First-principles data

| Compound | Case | Theory | Remark | Ga-69 isotropic HFCC [MHz] | ⁶⁹Ga hyperfine tensor principal component with the smallest absolute value [MHz] | Intermediate-magnitude principal value of the ⁶⁹Ga hyperfine tensor [MHz] | Principal ⁶⁹Ga HFCC (largest in magnitude) [MHz] |
|---|---|---|---|---|---|---|---|
| amorphous oxide of Ga and Zn in the atomic ratio 5:1 | Ga atom (neighbours O at 1.85, 1.92, 1.93, 1.98 and 2.02 Å; nearest metal Ga at 2.79 Å; 4.83 Å from the defect) at an O vacancy (charge +1; the missing O was bonded to 3 Ga and 1 Zn; nearest metals Ga at 1.6 Å, Ga at 1.9 Å, Zn at 2.6 Å, Ga at 2.8 Å and Ga at 3.6 Å) | r²SCAN | not checked against measurements; a learned potential made the glass; this method's Ga and In couplings were 30 to 70% too small in two measured radicals; the isotropic part lacks core polarization; this form is never the stable one in HSE06 | 16.2 | 15.3 | 15.3 | 17.9 |